According to HSE03, GeSn₃S₃Se₅ [P3m1, trigonal] has a calculated band gap of 0.5 eV.